loss of one H atom from adsorbed HCOOH to the Rh(211) surface, leaving HCOO* and H*, at a chlorine precoverage of 5.6 atoms per nm², slab area 1.07 × 10⁻¹⁴ cm² per cell by harmonic transition-state theory on r2SCAN+rVV10//rev-vdW-DF2 (remark: the same calculation in rev-vdW-DF2 missed its lab check on clean surfaces' barriers; any barrier to entering the layer is left out; the slab's lower magnetic state isn't used) -> log₁₀ of the reaction probability per gas-surface collision at 300 °C, without blocking by the layer -0.6
bond-breaking step HCOOH* → HCO* + OH* on Ru(101̄5) with a pre-adsorbed (Cp) layer of 1.8 nm⁻², slab area 1.69 × 10⁻¹⁴ cm² per cell by harmonic transition-state theory on RPBE//rev-vdW-DF2 (remark: any barrier to entering the layer is left out) -> log₁₀ of the reaction probability per gas-surface collision at 300 °C, without blocking by the layer -4.8